Calculated properties

- InSc$_2$YN$_4$ in Cmmm, ε$_{biax}$ = +1% in the (001) plane: r2SCAN meta-GGA strain energy 2.959 meV atom⁻¹, mean biaxial stress (tension positive) 4.005 GPa
- tetragonal zircon BiVO4 in I41/amd, +0.75% biaxial strain in the (001) plane: PET-OMAD-S (machine-learned potential) strain energy 0.911 meV atom⁻¹, mean biaxial stress (tension positive) 1.343 GPa
- SnZnCu$_2$SeTe$_3$ in Cm, ε$_{biax}$ = +1% in the (001) plane: HSEsol strain energy 1.166 meV atom⁻¹, mean biaxial stress (tension positive) 0.697 GPa
- 2H-BaNiO₃ in P6₃/mmc, +1.5% biaxial strain in the (10-10) plane, other dimensions held: r²SCAN+rVV10 strain energy 4.763 meV atom⁻¹, mean biaxial stress (tension positive) 3.778 GPa
- RbK2H2F in I4/mmm, +0.75% biaxial strain in the (001) plane: DFT (PBEsol) strain energy 0.348 meV atom⁻¹, mean biaxial stress (tension positive) 0.333 GPa
- Ag2ScInS4 in I-4, +2.4% shear strain between [001] and [100]: DFT (PBEsol) strain energy 0.643 meV atom⁻¹, shear component of the stress tensor 0.367 GPa
- zinc blende BP in F$\bar{4}$3m, uniaxial strain ∥ [110]: +2%, transverse dimensions constant: GFN1-xTB (tight binding) strain energy 5.149 meV atom⁻¹, σ$_{uniaxial}$ (tensile > 0) 6.737 GPa
- Sn$_2$Pd in Fm$\bar{3}$m, uniaxial strain ∥ [001]: +1.5%: PET-OMAD-S (machine-learned potential) strain energy 0.917 meV atom⁻¹, σ$_{uniaxial}$ (tensile > 0) 0.873 GPa